First-principles data

Calculations on InGaAl2N4 [P-42m, tetragonal] (+1% isotropic strain within the (001) plane) with PET-OMAD-S (machine-learned potential) yield an E_strained − E_unstrained of 1.558 meV per atom and an average in-plane normal stress (+ tensile, − compressive) of 2.075 GPa.
With PET-OMat-S (machine-learned potential), we obtain for a 2D sheet of NbPtS4 (under an in-plane biaxial strain of +2.4%) an E_strained − E_unstrained of 7.841 meV per atom and a mean normal membrane stress (tension positive) of 1.460 N/m.
Calculations on Ti2CGe MAX phase [P6_3/mmc, hexagonal] (under uniaxial strain of -2.25% in the [0001] direction) with DFT-PBE (remark: doubtful: it includes the strain energy of another functional's geometry) yield an E_strained − E_unstrained of 10.06 meV per atom.
Calculations on In2Ag3Sn2 [C2/m, monoclinic] ([100]–[010] shear strain: +0.75%) with PET-MAD-S 1.6 (machine-learned potential) (remark: doubtful) yield an E_strained − E_unstrained of 0.035 meV per atom and a shear stress of 0.071 GPa.